DFT results

When a C atom (in C4H10AlO; bonded to 3 H and C; 0.6 Å above the adsorbate-free surface's top heavy atom) of the adsorbed product of the step O-H* + AlMe2(OiPr) → O-AlMe(OiPr)* + CH4 on chlorinated alpha-Al2O3 (0001) with 5.1 terminal Cl per nm² plus 5.1 bridging OH per nm² (coverage 0.73 per nm²) is calculated with PBEsol ΔSCF on r²SCAN+rVV10 geometries (remark: its lab check passed, but had no case like this; the product may have lower forms), the C 1s core-level binding energy (CLBE, from the surface's pre-adsorption vacuum level, aligned to one measured peak) is 290.97 eV.
When a C atom (bonded to 3 H and C) of intact adsorbed BuNH2 on hydroxylated anatase TiO2(001) slab with 4.7 terminally bound OH per nm² of surface (coverage 0.78 per nm²) is calculated with r²SCAN ΔSCF on r²SCAN+rVV10 geometries (remark: the real surface's full reconstruction is left out; at best metastable, as a reacted form is lower), the C 1s core-level binding energy (CLBE, from the surface's pre-adsorption vacuum level, aligned to one measured peak) is 290.24 eV.
We ran HSE06 ΔSCF on r²SCAN+rVV10 geometries on a C atom (in C2H6Al; bonded to 3 H and Al; one of 2 alike) of the adsorbed product of the step O-H* + AlMe3 → O-AlMe2* + CH4 on hydroxylated rutile SnO2(110) with surface densities of 4.7 terminal and 4.7 bridging OH per nm² (coverage 0.78 per nm²) (remark: its lab check passed, but had no case like this; the product may have lower forms) and found that its C 1s core-level binding energy (CLBE, from the surface's pre-adsorption vacuum level, aligned to one measured peak) is 288.09 eV.
We ran PBEsol ΔSCF on r²SCAN+rVV10 geometries on a C atom (bonded to 3 H and C) of intact adsorbed BuOH on hydroxylated monoclinic ZrO2(-111), with 4.5 bridging OH per nm² (coverage 0.75 per nm²) (remark: its lab check passed, but had no case like this; a bond of the surface opens) and found that its C 1s core-level binding energy (CLBE, from the surface's pre-adsorption vacuum level, aligned to one measured peak) is 289.73 eV.
We ran HSE06 ΔSCF on r²SCAN+rVV10 geometries on a C atom (in C4H12HfN2; bonded to 3 H and N; one of 4 alike) of the adsorbed product of the step O-H* + O-Hf(NMe2)3* → (O)2Hf(NMe2)2* + HNMe2 (earlier: Hf(NMe2)4 binds at O-H and loses NMe2 as HNMe2) on a-InGaZnO4 (6.9 OH/nm²) (coverage 0.86 per nm²) (remark: its lab check passed, but had no case like this; one small patch, and a learned potential made the glass; the surface is metastable, as it has a lower form; the product may have lower forms) and found that its C 1s core-level binding energy (CLBE, from the surface's pre-adsorption vacuum level, aligned to one measured peak) is 290.11 eV.
We ran RPBE ΔSCF on r²SCAN+rVV10 geometries on a C atom (bonded to 3 H and C; one of 3 alike) of intact adsorbed AsH2(tBu) on clean Cu(111) (coverage 1.14 per nm²) (remark: its lab check passed, but had no case like this; the hole is probably overscreened in this small cell) and found that its EB(C 1s) (EF = 0, calibrated to one experimental line) is 284.92 eV.
When a C atom (in C2CoNO3; bonded to O and Co; one of 2 alike) of the adsorbed product of the step Co(CO)3(NO) → Co(CO)2(NO)* + CO on (101) surface of α-cristobalite SiO2 with a single-silanol density of 4.9 nm⁻² (coverage 0.61 per nm²) is calculated with PBEsol ΔSCF on r²SCAN+rVV10 geometries (remark: its lab check passed, but had no case like this; the product may have lower forms), the C 1s core-level binding energy (CLBE, from the surface's pre-adsorption vacuum level, aligned to one measured peak) is 292.70 eV.
When a C atom (bonded to H and 2 C; one of 5 alike) of intact adsorbed aniline on hydroxylated monoclinic HfO2(001), with 7.6 bridging OH per nm² (coverage 0.95 per nm²) is calculated with PBEsol ΔSCF on r²SCAN+rVV10 geometries (remark: its lab check passed, but had no case like this), the C 1s core-level binding energy (CLBE, from the surface's pre-adsorption vacuum level, aligned to one measured peak) is 289.88 eV.